Calculated properties

Task: estimate the PBE+U result for NaFeBO3 (No. 15).
Answer: formation enthalpy -2.2 eV per atom

Q: What does MACE-MPA-0 (machine-learned potential) give for In2TaVO8 (No. 38) (uniaxial [010] strain of +2.4%, laterally clamped)?
A: The E_strain is 4.599 meV per atom and the longitudinal stress in uniaxial tension (+) or compression (−) is 4.121 GPa.